Calculated properties

cubic ThO2, -1% (001) biaxial strain by LDA (remark: doubtful) => electron effective mass 1.49 m_e
O5 P1 Sb1 in Cc by PBE => electron effective mass 0.70 m_e
Pb2Zn2SeSTe2 in P3m1 by GLLB-SC => electron effective mass 0.36 m_e
Cd1 O8 W2 Zn1 in P2, +0.8% (100) biaxial strain by PBEsol+U (remark: doubtful) => electron effective mass 1.90 m_e
KBiTi2O6 in Amm2 by PBEsol (remark: doubtful) => electron effective mass 1.38 m_e
defect chalcopyrite ZnGa2Se4 in I-4, sheared by +2.25% between the [110] and [001] axes by PBEsol => electron effective mass 0.13 m_e
Bi1 Mn1 Sb1 Te4, free-standing 2D crystal by PBE => electron effective mass 0.10 m_e
O7 Sc3 Ta1 in C2221, +0.8% (010) biaxial strain by PBEsol => electron effective mass 1.49 m_e